Calculated properties

| Crystal | Space group | System | Functional | Remark | Result |
|---|---|---|---|---|---|
| R-3m YOF(0001)/P63mc ZnS(0001)A [4H polytype] interface | - | - | r2SCAN+rVV10 | - | interfacial work of separation 0.69 J/m^2; minimum atom–atom distance between film and substrate 2.16 Å; interface dipole barrier -0.43 eV |
| NiPdPt2 | P4/mmm | - | r2SCAN + SOC | - | m_orb(Ni) for M ∥ c 0.036 Bohr magnetons; m_orb(Pd) for M ∥ c -0.001 Bohr magnetons; m_orb(Pt) for M ∥ c 0.081 Bohr magnetons; orbital moment per Ni atom (M ∥ a) 0.017 Bohr magnetons; orbital moment per Pd atom (M ∥ a) -0.018 Bohr magnetons |
| monoclinic AgAu4In | C2/m | - | r²SCAN | - | (Vxx − Vyy)/Vzz at the In site 0.12 |
| Au(001) on top of WSi2(110) | - | - | r2SCAN+rVV10 | - | Young contact angle θY 35 ° |
| BiTeCl on GaSe | - | - | r2SCAN+rVV10 with HSE06 band edges | - | conduction band lineup (BiTeCl measured from GaSe) -2.467 eV |
| Nb3Ga2 on InGaAs2(001) | - | - | r²SCAN | - | γ_int 0.61 J/m^2 |
| rhombohedral V3PtC | R-3m | - | r²SCAN | - | mean Bader atomic volume of vanadium 9.4 Å³; mean Bader atomic volume of platinum 23.6 Å³; mean Bader atomic volume of carbon 10.5 Å³ |
| monoclinic Cr2N | P21/c | - | r2SCAN + SOC | - | orbital moment μL of Cr for spins parallel to [−0.57 0 1] -0.012 Bohr magnetons; orbital moment μL of Cr for b-axis magnetisation -0.010 Bohr magnetons |
| tetragonal Ni6GaSe2 | I4mm | - | r2SCAN + SOC | - | anisotropy constant K 0.0073 MJ/m³; magnetocrystalline anisotropy energy 0.0018 meV per magnetic atom |
| amorphous antimony-tellurium-selenium (5 at.% Sb, 23 at.% Te and 72 at.% Se) | - | - | r2SCAN with HSE06's shift | - | calculated Tauc bandgap Eg 1.191 eV; n(1550 nm) 3.017 |
| tilasite (CaMg(AsO4)F) | - | Mo incorporated on the As sublattice (Mo_As) | r2SCAN with HSE06 band edges | - | number of unpaired electrons per defect of charge -1 2 |
| tetragonal Cr2Pd9Au | P4/mmm | - | r2SCAN + SOC | - | m_orb(Cr) for M ∥ c 0.021 Bohr magnetons; orbital moment per Cr atom (M ∥ a) 0.026 Bohr magnetons |
| amorphous Ti0.9La0.1O1.95 on GaN | - | - | r²SCAN | a learned potential made the glass | gate insulator density ρ_ins 3.689 g cm⁻³; high-frequency dielectric constant of the insulator 4.467 |
| trigonal KNaIrBr6 | P312 | - | r2SCAN+rVV10 | - | principal component of the electric field gradient at the iridium site 17.5 ×10²¹ V/m²; (Vxx − Vyy)/Vzz at the Ir site 0.00; absolute value of eQV_zz/h at the iridium nucleus 346 MHz; highest NQR transition frequency for Ir 173 MHz |
| Sc4AgAuGa2 | R-3m | 197Au Mössbauer spectrum | r²SCAN | - | quadrupolar splitting for Au 0.27 mm/s; principal component of the electric field gradient at the gold site 2.59 ×10²¹ V/m²; (Vxx − Vyy)/Vzz at the Au site 0.00 |
| Lu5Pt3 | P63/mcm | - | r²SCAN | - | principal component of the electric field gradient at the platinum site -7.40 ×10²¹ V/m²; (Vxx − Vyy)/Vzz at the Pt site 0.63 |
| rhombohedral Cd3MnCl8 | R-3m | - | r2SCAN + SOC | - | magnetocrystalline anisotropy energy 0.0010 meV per magnetic atom |
| hexagonal SrPd2Pt3 | P6/mmm | - | r²SCAN | - | absolute value of eQV_zz/h at the palladium nucleus 53.2 MHz; highest NQR transition frequency for Pd 16.0 MHz; principal component of the electric field gradient at the platinum site -12.4 ×10²¹ V/m²; (Vxx − Vyy)/Vzz at the Pt site 0.79 |
| monoclinic Ag3SbSe2S2 | C2 | - | r2SCAN+rVV10 | - | rms atomic displacement of silver per Cartesian direction at 298 K 0.178 Å; rms atomic displacement of antimony per Cartesian direction at 298 K 0.116 Å; rms atomic displacement of selenium per Cartesian direction at 298 K 0.142 Å; rms atomic displacement of sulfur per Cartesian direction at 298 K 0.136 Å |
| FePt5Ga2 | Cmmm | - | r2SCAN + SOC | - | orbital moment μL of Fe for b-axis magnetisation 0.028 Bohr magnetons; m_orb(Fe) for M ∥ c 0.039 Bohr magnetons |
| Zr2NiPtCu2In2 | P-4m2 | - | r²SCAN | - | principal component of the electric field gradient at the platinum site -1.74 ×10²¹ V/m²; (Vxx − Vyy)/Vzz at the Pt site 0.00 |
| monoclinic Ag2Zn3F8 | C2/m | interstitial Zn (Zn_i) | r2SCAN with HSE06 band edges | further charges may be stable | (0/2+) charge transition level below the CBM 0.81 eV |
| monoclinic Co3RhIr2 | P21/m | - | r2SCAN + SOC | - | orbital moment μL of Rh for spins parallel to [0.19 0 1] 0.032 Bohr magnetons; orbital moment μL of Rh for spins parallel to [1 0 0.02] 0.057 Bohr magnetons |
| rhombohedral AgBS2 | R3c | calculated at 300 K | r²SCAN | - | 50% thermal conductivity accumulation frequency at 100 nm grain size 28 cm^-1 |
| monoclinic TiO | C2/m | - | r2SCAN+U | - | occupation n_3d per Ti atom 2.5; occupied Ti 3d band centre relative to the VBM -2.71 eV; occupation n_2p per O atom 5.0; occupied O 2p band centre relative to the VBM -6.31 eV |
| trigonal Cr4TiTe8 | P-3m1 | - | r2SCAN + SOC | - | m_orb(Ti) for M ∥ c -0.010 Bohr magnetons; orbital moment per Ti atom (M ∥ a) -0.012 Bohr magnetons |
| ZnBeGe2N4 | I-4 | Gd on Zn's site, in equilibrium with the phases into which the crystal would decompose | r2SCAN with HSE06 band edges | - | formation energy with the Fermi level at midgap 2.75 eV |
| tetragonal WCrPt6 | P4/mmm | - | r²SCAN | - | principal component of the electric field gradient at the tungsten site 0.61 ×10²¹ V/m² |
| hexagonal LaPtGe | P-6m2 | - | r²SCAN | - | principal component of the electric field gradient at the germanium site 2.19 ×10²¹ V/m²; absolute value of eQV_zz/h at the germanium nucleus 10.4 MHz; highest NQR transition frequency for Ge 1.73 MHz |
| Im-3m Li(111) on Pnma MgB4(100) | - | - | r2SCAN+rVV10 | - | interface dipole barrier -0.48 eV |
| CuS3O9 | Cc | - | r²SCAN | - | rms atomic displacement of copper per Cartesian direction at 0 K 0.046 Å; rms atomic displacement of sulfur per Cartesian direction at 0 K 0.053 Å; rms atomic displacement of oxygen per Cartesian direction at 0 K 0.071 Å |
| double perovskite Ba2ScSbO6 | - | Ba-on-Sc antisite defect (Ba_Sc), under the most favorable growth conditions for the defect | r2SCAN with HSE06 band edges | further charges may be stable | formation energy with the Fermi level at midgap 1.53 eV |